DFT results

CaCuBi (P63/mmc) by DFT-r2SCAN => magnetic moment per atom 0.00 μB/atom
columbite-type magnesium metavanadate by DFT-r2SCAN => modulus of rigidity 67 GPa, Young's modulus 175 GPa
PbSn<sub>4</sub>Te<sub>5</sub> (No. 139) by DFT-HSE06 => calculated band-gap energy 0.37 eV
Au2O3 (Fdd2), neutral O vacancy by DFT-r2SCAN => vacancy-induced Δμ<sub>tot</sub> 0.00 μB